First-principles data

MnWCl₅ (space group P2, No. 3) by r²SCAN+U -> atomic volume 27.1 Å³ per atom
TlBeCl₄ (space group P3̄, No. 147) by r2SCAN -> computed Eg 1.82 eV
KBaFe₂O₄ (space group I4̄, No. 82) by r2SCAN -> atomic volume 15.2 Å³ per atom
Cs₃SrCa₂Bi₃ (space group Pmmn, No. 59) by PBE -> computed smallest direct gap 0.96 eV